DFT results

* α-cristobalite-like CO2, 4 GPa: PBE calculated direct band gap 6.816 eV